Calculated properties

Within PET-OMat-S (machine-learned potential), Ti2TaW3 (P3m1) (+0.8% biaxial strain in the (0001) plane) is found to have an average volume per atom of 16.7 Å^3/atom.